Computed values

Formula; Space group; Case; Functional; Result; experiment
CaCuO2; P4/mmm; -; GGA-PBEsol; "lattice parameter a 3.824 Å; c-axis lattice parameter 3.154 Å"; a = 3.85, c = 3.16 Å (tetragonal)
HfPdSi; No. 62; Cu_Pd defect, 1 in 8; GGA-PBEsol; "lattice parameter a 6.507 Å; b-axis lattice constant 3.867 Å; c-axis lattice parameter 7.502 Å; ⟨d⟩ from the doped site to its 12 NNs 2.789 Å; volume change per atom -0.576 %"; -
tungsten trioxide; No. 123; under -0.5% of biaxial strain in the (001) plane; GGA-PBEsol; "lattice parameter a 3.782 Å; c-axis lattice parameter 3.812 Å"; -
WSiC2; R3m; -; GGA-PBE; "lattice parameter a 3.110 Å; c-axis lattice parameter 16.87 Å; crystallographic density D_x 8.318 g/cm^3; mean nearest-neighbor separation 1.939 Å; minimum distance between any two atoms 1.878 Å"; -